{"formula": "AlGa₂N₃", "sg": "P3m1", "case": "+6.75% shear strain between [1-100] and [0001]", "xc": "DFT (PBE)", "mean distance to the nearest neighbour [Å]": 1.922, "shortest distance from Ga to its first shell of neighbours [Å]": 1.940, "longest distance from Ga to its first shell of neighbours [Å]": 1.984}